First-principles data

1. α-cristobalite SiO2(101) with 4.9 single silanols per nm², reaction O-H* + ZrCp(NMe2)3 → O-Zr(C5H5)(NMe2)2* + HNMe2 (first ligand exchange), 1.63 nm² cell: r2SCAN+rVV10 (remark: the saddle covers only a later part of the step) Bader net atomic charge on the reacting O atom, transition state -1.60 e, Bader net atomic charge on the reacting H atom, transition state 0.46 e, Bader net atomic charge on the reacting Zr atom, transition state 2.30 e, Bader net atomic charge on the reacting N atom, transition state -1.18 e